(HfO$_2$)$_{0.55}$(SiO$_2$)$_{0.286}$(Al$_2$O$_3$)$_{0.058}$(ZrO$_2$)$_{0.106}$ glass | DFT (r2SCAN) (remark: a learned potential made the glass) | static relative permittivity 13.1
Hf$_{0.58}$La$_{0.28}$Si$_{0.08}$Ba$_{0.06}$O$_{1.447}$N$_{0.236}$ glass | DFT (r2SCAN) (remark: a learned potential made the glass) | static relative permittivity 20.7